Computed values

| Compound | Space group | Method | Result |
|---|---|---|---|
| TlV5S8 | Cm | r2SCAN meta-GGA | largest phonon frequency in the Brillouin zone 410 cm^-1; highest LO phonon frequency at Γ 410 cm^-1; mean vibrational frequency 228 cm^-1; Debye temperature θD from the average phonon frequency 438 K; largest phonon DOS gap 0 cm^-1; vibrational zero-point energy 42.4 meV/atom |
| F7SmZr | P2_1/c | r2SCAN meta-GGA | largest phonon frequency in the Brillouin zone 634 cm^-1; highest LO phonon frequency at Γ 634 cm^-1; mean vibrational frequency 258 cm^-1; Debye temperature θD from the average phonon frequency 496 K; largest phonon DOS gap 98 cm^-1; vibrational zero-point energy 48.0 meV/atom |
| Tb3Au3Sb4 | I-43d | r2SCAN meta-GGA | largest phonon frequency in the Brillouin zone 172 cm^-1; mean vibrational frequency 102 cm^-1; Debye temperature θD from the average phonon frequency 196 K; largest phonon DOS gap 0 cm^-1; vibrational zero-point energy 19.0 meV/atom; specific heat cv at 298 K 0.157 kJ/(kg K) |
| F6Li2Ru | P4_2/mnm | r2SCAN meta-GGA | largest phonon frequency in the Brillouin zone 664 cm^-1; highest LO phonon frequency at Γ 662 cm^-1; mean vibrational frequency 317 cm^-1; Debye temperature θD from the average phonon frequency 608 K; largest phonon DOS gap 60 cm^-1; vibrational zero-point energy 59.0 meV/atom |